Computed values

Crystal	Case	Functional	Remark	Mean H-O ICOHP (added H bonded to 1 O) [eV]	Mean H-O bond order ICOBI (added H bonded to 1 O)
bixbyite-type Y2O3(111) prefluorinated with 3.1 F/nm² in bridge sites, after uptake of 1.0 HF/nm²	1.94 nm² slab cell	r2SCAN+rVV10	from a provisional projection	-9.37	0.82